crystal & symmetry & case & method & remark & result \\
\hline
GaB$_3$N$_4$ & P$\bar{4}$3m & - & PBEsol+D3 & - & bulk modulus 324 GPa \\
TaNbMoMn (110) surface & P4mm & 11.0 Å film & MS0 & doubtful: the cells may be in different spin or electronic states, so their differences needn't come from the stated change & work function 4.53 eV \\